TM predicts that Sc₄HfCd₅ intermetallic (P4/mmm) has a mean atomic volume of 21.2 Å3/atom. PBEsol predicts that AlIn₅P₄As₂ (P3m1) has an E_f of -0.24 eV atom⁻¹. PBEsol predicts that UAu₂ intermetallic (Cmmm) (biaxially strained by +3% in the (001) plane, cell otherwise fixed) has a mean nearest-neighbor separation of 2.876 angstrom, a min. Au–1NN distance of 2.852 angstrom and a maximum first-shell Au–neighbour separation r_max of 3.210 angstrom. r²SCAN gives Ga₆Sr₄O₁₂S (I4̄3m) ((001) plane strained biaxially by +0.75%) a mean atomic volume of 18.8 Å3/atom. TASK gives CF₅NS₂ (P1̄) ((100) plane strained biaxially by +2%) a theoretical band gap of 4.40 eV. HSE06 gives Ta2WGe2 (P4/mbm) a D(E) averaged from about 0.2 eV below to about 0.2 eV above EF of 0.402 states/eV per atom. GAM predicts that Zn4InPbSi2As8 (Amm2) (-1% uniaxial strain along [010]) has a mean atomic volume of 25.3 Å3/atom. r²SCAN gives V₂OF₅ (C2) a degree of spin polarisation around EF of 100 % and a largest on-site spin moment of 1.530 Bohr magnetons.